With PET-OMAD-S+D3(BJ) (machine-learned potential), we obtain for Zn2GaPN4 (space group Pmn21) a volume of 10 Å³/atom.